Calculated properties

According to a mean-field microkinetic model on rev-vdW-DF2 (worse than guessing on published processes), thermal ALD of CoSi2 on Si-terminated CoSi2(111) from CoCp(CO)2, then SiH3CH3 (doses: 10 Pa for 2 s then 100 Pa for 10 s, with 5 s purges) (remark: this model missed its lab check; growth from the precursor alone may be false; the model has no sink for the precursor's carbon, so any that stays limits growth; no growth of CoSi2, with solid C favoured; that may be false, as this functional puts deposition too far uphill) has a net Co GPC at 400 °C of 0.042 atoms/nm² and a net Si GPC at 400 °C of 0.083 atoms/nm².
According to a mean-field microkinetic model on optB88-vdW//rev-vdW-DF2 (worse than guessing on published processes), thermal ALD Co from (C5H5)Co(CO)2 and O3 on Co(0001) substrates (doses: 10 Pa for 2 s then 100 Pa for 10 s, with 5 s purges) (remark: this model missed its lab check; the growth of metal is probably false, as such processes give oxides; the model has no sink for the precursor's carbon, so any that stays limits growth; self-limited growth) has a net Co GPC at 400 °C of 4.2 atoms/nm².
According to a mean-field microkinetic model on rev-vdW-DF2 (worse than guessing on published processes), thermal ALD of CoSi on Co/Si-terminated CoSi(100) from Co(iPr-amd)2, then SiCl4, then H2 (doses: 10 Pa for 2 s then 100 Pa for 10 s then 100 Pa for 10 s, with 5 s purges, iPr-amd: N,N'-diisopropylacetamidinate) (remark: this model missed its lab check; growth from the precursor alone may be false; the precursor already loosens a ligand as it lands; the model has no sink for the precursor's carbon, so any that stays limits growth; self-limited growth, off the film's composition; growth that counts as self-limited may still rise with the dose) has a net Co GPC at 300 °C of 4.3 atoms/nm², a net Si GPC at 300 °C of 1.8 atoms/nm², a net Co GPC at 400 °C of 4.4 atoms/nm² and a net Si GPC at 400 °C of 1.8 atoms/nm².